DFT results

an isolated pair of neutral Na and I atoms (lowest electronic state found, relative to the separate atoms) was studied in scalar-relativistic ωB97M-V (remark: not checked against measurements), where its interaction energy at a separation of 1.8 Å equals 3.162 eV, its interaction energy at a separation of 2 Å equals -0.316 eV and its interaction energy at a separation of 2.2 Å equals -2.115 eV. An O atom (bonded to 1 In, 1 Ga and 1 Zn at 1.88 to 2.14 Å) in non-crystalline In–Ga–Zn oxide with [In]:[Ga]:[Zn] = 4:1:1 (defect-free, melt-quenched sample 2) was studied in HSE06 on r2SCAN geometries (remark: such values missed their lab check; a learned potential made the glass), where its oxygen-17 quadrupolar coupling C_Q equals 4.04 MHz. Within B2GP-PLYP-D3(BJ)//ωB97X-D3(BJ), the gas-phase dissociative electron attachment e⁻ + Ag(allyl) → Ag⁻ + allyl (remark: not checked against measurements) is found to have a thermodynamic threshold energy at 0 K of 0.15 eV. An In atom (neighbours O at 2.06, 2.07, 2.10, 2.16 and 2.21 Å; nearest metal Ga at 2.99 Å; 2.66 Å from the defect) at an O vacancy (charge +1; the missing O was bonded to 2 In, 1 Ga and 1 Zn; nearest metals Zn at 1.7 Å, Ga at 1.9 Å, In at 2.3 Å, In at 2.7 Å and Zn at 3.8 Å) in low-density non-crystalline InGaZnO4 (mass density 5.53 g/cm³) was studied in DFT-r2SCAN (remark: not checked against measurements; a learned potential made the glass; this method's Ga and In couplings were 30 to 70% too small in two measured radicals; the isotropic part lacks core polarization; this form is never the stable one in HSE06), where its ¹¹⁵In hyperfine tensor average (A_xx + A_yy + A_zz)/3 equals -55.8 MHz, its weakest principal hyperfine coupling to the indium-115 nucleus equals -48.5 MHz, its A_mid(¹¹⁵In) (hyperfine principal value of intermediate magnitude) equals -59.0 MHz and its largest-magnitude eigenvalue of the In-115 hyperfine matrix equals -59.9 MHz.